Computed values

| Formula | Case | Method | Remark | Mo 3d5/2 binding energy (referenced to the Fermi level, calibrated to one measured line) [eV] | Mo 3d5/2 BE shift from the substrate signal [eV] |
|---|---|---|---|---|---|
| Mo(110) with one threefold-site O atom per two top-layer Mo atoms (2×1 periodicity) | surface Mo atom (bonded to 2 O and 10 Mo, and to S of the adsorbate; 1.1 Å below the adsorbate-free surface's top heavy atom) beside reacted MeSH (split into CH3S (on Mo) and H (on Mo)), surface concentration Γ = 0.89 nm⁻² | RPBE ΔSCF on r2SCAN+rVV10 geometries | its lab check passed, but had no case like this; other products may be lower | 228.28 | 0.38 |